Computed values

At the r²SCAN on HSE06 geometries level, a calcium–silicon defect pair (Ca_Al–Si_Al) in alpha-Al2O3 (charge -1, spin 1/2, about C1 symmetry, nucleus: O with 3 Al at 1.80 to 1.94 Å, 2.36 Å from the atom with the most spin) (remark: this charge is never the stable one; in a test radical the isotropic part was over 25% off the all-electron value) shows an isotropic ¹⁷O hyperfine coupling a of -111 MHz and an axial ¹⁷O hyperfine coupling b (A∥ = a + 2b) of -11.6 MHz. At the hybrid DFT (HSE06) level, F on O's site next to Zr on Hf's site in HfO2 in Pca21 (charge 0, spin 1/2, on the O site with 3 Hf at a mean 2.10 Å, about C1 symmetry, nucleus: O with 2 Hf at 2.01 to 2.09 Å and 1 Zr at 2.20 Å, 2.2 Å from the atom with the most spin) (remark: the electron may be partly the host's own) shows an isotropic ¹⁷O hyperfine coupling a of -3.98 MHz, an axial ¹⁷O hyperfine coupling b (A∥ = a + 2b) of -4.52 MHz, a quadrupole coupling eQVzz/h of ¹⁷O of 1.89 MHz, a field-gradient asymmetry η of 0.55, a net spin on the atom (in its Voronoi cell) of 0.058 electrons and a net p spin on the atom (in its PAW sphere) of 0.015 electrons. According to DD-PBE0 on HSE06 geometries, nickel on the zirconium site in monoclinic ZrO2 in P21/c (charge -2, spin 1, about C1 symmetry, nucleus: O with 3 Zr at 2.10 to 2.22 Å and 1 Ni at 2.27 Å, 2.27 Å from the atom with the most spin) has an isotropic ¹⁷O hyperfine coupling a of -10.9 MHz, an axial ¹⁷O hyperfine coupling b (A∥ = a + 2b) of -3.08 MHz, a quadrupole coupling eQVzz/h of ¹⁷O of -0.53 MHz and a net spin on the atom (in its Voronoi cell) of 0.028 electrons. At the hybrid DFT (HSE06) level, As on Si's site next to Ga on Si's site in α-quartz SiO2 in P3221 (charge +1, spin 1/2, about C1 symmetry, nucleus: O with 1 Si at 1.60 Å and 1 Ga at 1.75 Å, 3.01 Å from the atom with the most spin) (remark: HSE06, which gave the structure, may spread the hole too far) shows an isotropic ¹⁷O hyperfine coupling a of 0.00 MHz, an axial ¹⁷O hyperfine coupling b (A∥ = a + 2b) of -4.57 MHz, a quadrupole coupling eQVzz/h of ¹⁷O of -5.52 MHz, a field-gradient asymmetry η of 0.53, a net spin on the atom (in its Voronoi cell) of 0.024 electrons and a net p spin on the atom (in its PAW sphere) of 0.022 electrons. According to r²SCAN on HSE06 geometries, Li on Mg's site next to Li on Mg's site in MgO in Fm-3m (charge -1, spin 1/2, about C2v symmetry, nucleus: O with 6 Mg at 2.10 to 2.17 Å, 2.78 Å from the atom with the most spin) (remark: HSE06, which gave the structure, may spread the hole too far; in a test radical the isotropic part was over 25% off the all-electron value) has an isotropic ¹⁷O hyperfine coupling a of -16.4 MHz and an axial ¹⁷O hyperfine coupling b (A∥ = a + 2b) of -18.2 MHz. At the DD-PBE0 on HSE06 geometries level, a copper–magnesium defect pair (Cu_Zn–Mg_Zn) in ZnO (charge 0, spin 1/2, about C1 symmetry, nucleus: O with 3 Zn at 1.96 to 1.97 Å and 1 Cu at 1.99 Å, 1.99 Å from the atom with the most spin) shows an isotropic ¹⁷O hyperfine coupling a of -6.41 MHz, an axial ¹⁷O hyperfine coupling b (A∥ = a + 2b) of -5.76 MHz, a quadrupole coupling eQVzz/h of ¹⁷O of -0.80 MHz and a net spin on the atom (in its Voronoi cell) of 0.029 electrons. At the PBEsol on HSE06 geometries level, bromine on the oxygen site in β-Ga2O3 (charge +2, spin 1/2, on the O site with 3 Ga at a mean 1.91 Å, about C1 symmetry, nucleus: O with 3 Ga at 1.93 to 2.16 Å, with the most spin) (remark: this charge is never the stable one) shows an isotropic ¹⁷O hyperfine coupling a of -40.5 MHz, an axial ¹⁷O hyperfine coupling b (A∥ = a + 2b) of -71.4 MHz, a quadrupole coupling eQVzz/h of ¹⁷O of -5.08 MHz and a net spin on the atom (in its Voronoi cell) of 0.463 electrons. At the PBEsol on HSE06 geometries level, Al on Zr's site next to Ta on Hf's site in HfZrO4 in Pc (polar orthorhombic phase, Hf and Zr in alternate (001) planes, charge -1, spin 1/2, about C1 symmetry, nucleus: O with 2 Zr at 2.03 to 2.17 Å and 1 Hf at 2.11 Å, 3.58 Å from the atom with the most spin) shows an isotropic ¹⁷O hyperfine coupling a of -6.68 MHz, an axial ¹⁷O hyperfine coupling b (A∥ = a + 2b) of -0.92 MHz, a quadrupole coupling eQVzz/h of ¹⁷O of 1.25 MHz and a net spin on the atom (in its Voronoi cell) of 0.012 electrons. According to hybrid DFT (HSE06), Rh on Ge's site in rutile GeO2 in P42/mnm (charge +1, spin 1, about D2h symmetry, nucleus: O with 3 Ge at 1.88 to 1.90 Å, 3.92 Å from the atom with the most spin, mean of 8 alike) has an isotropic ¹⁷O hyperfine coupling a of -0.53 MHz, an axial ¹⁷O hyperfine coupling b (A∥ = a + 2b) of -0.66 MHz, a quadrupole coupling eQVzz/h of ¹⁷O of 7.97 MHz, a field-gradient asymmetry η of 0.12, a net spin on the atom (in its Voronoi cell) of 0.005 electrons and a net p spin on the atom (in its PAW sphere) of 0.005 electrons. According to r²SCAN on HSE06 geometries, palladium on the titanium site in rutile TiO2 in P42/mnm (charge -1, spin 1/2, about D2h symmetry, nucleus: O with 2 Ti at 1.86 to 1.87 Å and 1 Pd at 2.11 Å, 2.11 Å from the atom with the most spin, mean of 2 alike) (remark: in a test radical the isotropic part was over 25% off the all-electron value) has an isotropic ¹⁷O hyperfine coupling a of -86.3 MHz and an axial ¹⁷O hyperfine coupling b (A∥ = a + 2b) of -9.72 MHz. At the DD-PBE0 on HSE06 geometries level, an aluminum–nitrogen defect pair (Al_Sn–N_O) in rutile SnO2 (charge -1, spin 1/2, about C2v symmetry, nucleus: O with 3 Sn at 2.05 to 2.07 Å, 3.22 Å from the atom with the most spin, mean of 2 alike) shows an isotropic ¹⁷O hyperfine coupling a of 2.55 MHz, an axial ¹⁷O hyperfine coupling b (A∥ = a + 2b) of 0.32 MHz, a quadrupole coupling eQVzz/h of ¹⁷O of 6.32 MHz and a net spin on the atom (in its Voronoi cell) of -0.003 electrons. According to hybrid DFT (HSE06), a boron–hydrogen defect pair (B_Si–H_i) in zircon-type HfSiO4 (charge -1, spin 1/2, about C1 symmetry, nucleus: O with 1 Si at 1.65 Å and 2 Hf at 2.10 to 2.12 Å, 2.61 Å from the atom with the most spin) (remark: this charge is never the stable one) has an isotropic ¹⁷O hyperfine coupling a of -65.6 MHz, an axial ¹⁷O hyperfine coupling b (A∥ = a + 2b) of -8.12 MHz, a quadrupole coupling eQVzz/h of ¹⁷O of -2.42 MHz, a field-gradient asymmetry η of 0.65, a net spin on the atom (in its Voronoi cell) of 0.060 electrons and a net s spin on the atom (in its PAW sphere) of 0.007 electrons. According to PBEsol on HSE06 geometries, Al on La's site next to N on O's site in hexagonal La2O3 in P-3m1 (charge +2, spin 1/2, on the O site with 4 La at a mean 2.39 Å, about C1 symmetry, nucleus: O with 1 N at 1.37 Å and 5 La at 2.70 to 3.11 Å, 1.37 Å from the atom with the most spin) has an isotropic ¹⁷O hyperfine coupling a of -11.6 MHz, an axial ¹⁷O hyperfine coupling b (A∥ = a + 2b) of -43.0 MHz, a quadrupole coupling eQVzz/h of ¹⁷O of -10.1 MHz and a net spin on the atom (in its Voronoi cell) of 0.264 electrons. According to r²SCAN on HSE06 geometries, a fluorine–fluorine defect pair (F_O–F_O) in zircon-type ZrSiO4 (charge +1, spin 1/2, about C2 symmetry, nucleus: O with 1 Si at 1.61 Å and 2 Zr at 2.14 to 2.20 Å, 2.14 Å from the atom with the most spin, mean of 2 alike) (remark: this charge is never the stable one; in a test radical the isotropic part was over 25% off the all-electron value) has an isotropic ¹⁷O hyperfine coupling a of 1.70 MHz and an axial ¹⁷O hyperfine coupling b (A∥ = a + 2b) of -2.55 MHz. At the hybrid DFT (HSE06) level, vanadium on the titanium site in tetragonal SrTiO3 (charge 0, spin 1/2, about C1 symmetry, nucleus: O with 1 Ti at 1.89 Å, 1 V at 2.02 Å and 2 Sr at 2.69 to 2.70 Å, 2.02 Å from the atom with the most spin) (remark: some of the distortion may be the host's own) shows an isotropic ¹⁷O hyperfine coupling a of 1.68 MHz, an axial ¹⁷O hyperfine coupling b (A∥ = a + 2b) of -0.43 MHz, a quadrupole coupling eQVzz/h of ¹⁷O of -1.48 MHz, a field-gradient asymmetry η of 0.06, a net spin on the atom (in its Voronoi cell) of -0.009 electrons and a net p spin on the atom (in its PAW sphere) of -0.011 electrons. According to PBEsol on HSE06 geometries, Rh on In's site in bixbyite In2O3 in Ia-3 (charge +1, spin 1/2, on the In site with 6 O at a mean 2.18 Å, about Ci symmetry, nucleus: O with 4 In at 2.13 to 2.23 Å, 4.07 Å from the atom with the most spin, mean of 2 alike) has an isotropic ¹⁷O hyperfine coupling a of -1.84 MHz, an axial ¹⁷O hyperfine coupling b (A∥ = a + 2b) of -2.81 MHz, a quadrupole coupling eQVzz/h of ¹⁷O of -0.95 MHz and a net spin on the atom (in its Voronoi cell) of 0.017 electrons.